When cubic Cs4KZn3F12 in Im-3m is calculated with r2SCAN, the mean Bader charge on cesium atoms is 0.92 e, the mean Bader charge on potassium atoms is 0.89 e, the mean Bader charge on zinc atoms is 1.58 e and the mean Bader charge on fluorine atoms is -0.77 e.